Computed values

Compound & Symmetry & System & Functional & Remark & Result \\
\hline
In-Zn-O in the amorphous phase (In:Zn at. ratio 1:5) & - & O atom (bonded to 1 In and 3 Zn; 3.10 Å from the defect) at interstitial H (charge -1; as H on metal; nearest metals In at 1.8 Å, Zn at 1.8 Å, Zn at 2.8 Å, Zn at 2.9 Å and Zn at 3.0 Å) & LAK on r2SCAN geometries & such values missed their lab check; a learned potential made the glass; usually not the lowest form at this charge & ¹⁷O C_Q -1.97 MHz \\
zero-bias junction of FE Hf$_{0.5}$Zr$_{0.5}$O$_2$(001) (Pca2_1) with Ti-terminated TiN(111) on both sides & - & 8 cation planes thick, ordered alloy, rock-salt TiN strained to fit the film, abrupt single-domain model, polarization counted from cubic fluorite, with Ta in place of all the outermost cations and 1/2 O added for each outermost cation at its top interface, polarized away from the top interface & PBEsol on r2SCAN+rVV10 geometries & not checked against measurements; the film became distorted at an interface; the reference film became distorted at an interface & n-type Schottky barrier shift at the top interface with respect to the stoichiometric case 0.35 eV \\
F_O in a-InGaZnO$_4$ & - & where the host O had one 1.83 Å bond to Ga and two bonds to Zn of 1.93 and 1.96 Å & DD-PBE0 & a learned potential made the glass; not checked against measurements; one site in one model; one of its charges may have a lower form; the ion has left its site, so it's more like an interstitial near a neutral vacancy; includes a lasting rearrangement of the glass & (+/-) charge transition level below the CBM -0.63 eV \\
Cu(iPr-amd) adsorbed on Al-terminated θ-CuAl2(001) precovered with 1.1 iPr-amd per nm² & - & 1.83 nm² cell, iPr-amd: N,N'-diisopropylacetamidinate & rev-vdW-DF2 & - & total net Bader charge summed over the adsorbate atoms -1.30 e; adsorption-induced work function shift Δφ -0.25 eV; ω$_{max}$ of the adsorbate (harmonic) 3137 cm-1 \\
β-Si$_3$N$_4$(0001) slab capped with 6.0 NH$_2$/nm² and 6.0 NH/nm² & - & etch step (*N)2(*NH)SiCl + HF(g) → (*N)2(*NH)SiF + HCl(g) (HF replacing Cl), in-plane cell area of 1.50 nm² & HSE06-D3(BJ)//r2SCAN+rVV10 with a ωB97M-V cluster correction & not checked against measurements & pre-reaction adsorption energy (negative = favorable) -0.77 eV \\
hydroxylated α-Al2O3(0001), with 15.3 bridging OH per nm² & - & band of the antisymmetric C-H stretch of CH3 bonded to N (the higher in wavenumber of 2 such; 2 modes per cell) at the reacting site before the step O-H* + O-SiMe2(NMe2)* → (O)2SiMe2* + HNMe2 (earlier: SiMe2(NMe2)2 binds at O-H and loses NMe2 as HNMe2), 1.4 nm² cell & r2SCAN+rVV10 & not checked against measurements & I$_{IR}$ per cell (E ⊥ surface) 0.7 km/mol \\
layered hexagonal (held flat) AlN with Mg on 8.33% of the cation sites and Si on 8.33% of the cation sites & - & clamped to the wurtzite phase's (0001) plane at +1% biaxial strain, one quasi-random Al40Mg4Si4N48 cell & r2SCAN meta-GGA & not checked against measurements & a lattice parameter 3.144 Å; c-axis lattice constant 4.361 Å \\
Se-substituted 2H-WS$_2$ (P63/mmc, 1% of S replaced, N_Se = 3.7×10²⁰ cm⁻³) & - & neutral dopants periodically arranged in the layered bulk, cell fixed to the undoped r2SCAN+rVV10 one, spin-orbit interaction omitted & LAK on r2SCAN+rVV10 geometries & not checked against measurements & energy of the conduction valley at 0.25 of the way from K to H relative to the band edge in the undoped host 0.163 eV; change in the conduction valley energy at 0.25 of the K→H path relative to the band edge due to doping 0.009 eV \\
zinc tin oxide (Zn$_2$SnO$_4$) & #91 & point defect $\mathrm{K_{Sn}}$ & HSE06 hybrid DFT & this charge state isn't settled & nearest-neighbour distance d$_{NN}$ of K (neighbour: O), charge 0 2.44 Å; off-center displacement of K (charge state 0) 1.57 Å; nearest-neighbour distance d$_{NN}$ of K (neighbour: O), charge -1 2.36 Å; off-center displacement of K (charge state -1) 0.25 Å; nearest-neighbour distance d$_{NN}$ of K (neighbour: O), charge -2 2.36 Å; off-center displacement of K (charge state -2) 0.22 Å \\
amorphous Ga-Zn oxide (Ga:Zn = 5:1) & - & Ga atom (neighbours O at 1.83, 1.84, 1.84 and 1.92 Å; nearest metal Ga at 2.81 Å; 3.63 Å from the defect) at interstitial H (charge +1; as a hydroxyl; nearest metals Ga at 2.3 Å, Ga at 2.4 Å, Ga at 2.7 Å, Ga at 2.9 Å and Ga at 3.0 Å) & LAK ΔSCF on r2SCAN geometries & not checked against measurements; a learned potential made the glass; without the cell's charged background, about 0.2 eV higher per unit of positive charge & Ga 2p binding energy relative to the average for gallium in the defect-free film -0.25 eV \\
the reaction Ir(hfac)(CO)2* → Ir(hfac)(CO)* + CO* on Ir(211) precovered with 5.5 CH3 per nm² & - & 1.82 nm² cell, hfac: hexafluoroacetylacetonate & harmonic transition-state theory on rev-vdW-DF2 & this method missed its lab check on clean surfaces' barriers; the saddle has no imaginary mode on a rigid slab; may be too fast, as any rise to the separated fragments isn't counted & log10 of the forward rate constant in s⁻¹ at 200 °C 12.5; log10 of the forward rate constant in s⁻¹ at 300 °C 12.5; log10 of the forward rate constant in s⁻¹ at 400 °C 12.5; log₁₀ of the reaction probability per gas-surface collision at 300 °C, without blocking by the layer 0.0 \\
lone cobalt adatom on a pseudomorphic Zn monolayer film on Cu(100) & - & - & transition-state theory on r2SCAN+rVV10 & not checked against measurements; the search for paths was incomplete; the adatom is metastable, as it's lower once it enters or rearranges the surface; the adatom is partly embedded, or the surface buckles under it; the added element's arrangement is assumed & single-path hopping rate in the most favorable direction at 25 °C 52000 s⁻¹; single-path hopping rate in the most favorable direction at 100 °C 1.9e+06 s⁻¹; single-path hopping rate in the most favorable direction at 250 °C 1.2e+08 s⁻¹; single-path hopping rate in the most favorable direction at 400 °C 1.2e+09 s⁻¹ \\
Ga on B's site beside an adatom of H in free-standing monolayer h-BN & - & - & dielectric-dependent range-separated hybrid r2SCAN & such values missed their lab check & (+/0) charge transition level above the VBM 2.20 eV; (+1/0) transition level referenced to vacuum -5.64 eV; (0/-) charge transition level above the VBM 3.86 eV; (0/-1) transition level referenced to vacuum -3.98 eV \\
SiH3(NMe2) adsorbed on AlN(10-10), with one OH on each top Al and one H on each top N & - & non-dissociative adsorption, θ = 1.08 nm⁻² & r2SCAN+rVV10 & the surface is metastable, as it has a lower form & minimum H-bond length, surface O-H···N (H···acceptor distance) 1.89 Å; largest Si-N bond length change upon adsorption 0.017 Å; largest C-N bond length change upon adsorption 0.011 Å \\
o-HfO$_2$ & #29 & $\mathrm{Ta_{Hf}}$-$\mathrm{La_{Hf}}$, charge +1, spin 1/2, about C1 symmetry, nucleus: O with 3 Hf at 2.03 to 2.15 Å, 4.54 Å from the atom with the most spin & HSE06 hybrid DFT & a lower, rearranged state exists; the electron may be partly the host's own & isotropic hyperfine parameter a for ¹⁷O -3.03 MHz; anisotropic ¹⁷O hyperfine coupling constant b (A∥ = a + 2b) -3.59 MHz; quadrupolar coupling constant χ of oxygen-17 1.55 MHz; electric field gradient asymmetry parameter 0.57; site spin magnetisation (Voronoi-cell integration) 0.020 electrons; local s-channel spin population (PAW-sphere projection) 0.001 electrons \\
surface reaction Ru(CO)$_5$(ads) → Ru(CO)$_4$(ads) + CO(ads) on NH-covered Ru(0001) (7.5 NH per nm²) & - & A = 1.59 nm² & harmonic transition-state theory on rev-vdW-DF2 & this method missed its lab check on clean surfaces' barriers; a ligand is bound by another atom than usual; an adsorbed state may be short-lived; it may split as it lands; the layer has a lower arrangement that the search missed; may be too fast, as any rise to the separated fragments isn't counted & log10 of the forward rate constant in s⁻¹ at 200 °C 12.1; log10 of the forward rate constant in s⁻¹ at 300 °C 12.2; log10 of the forward rate constant in s⁻¹ at 400 °C 12.3 \\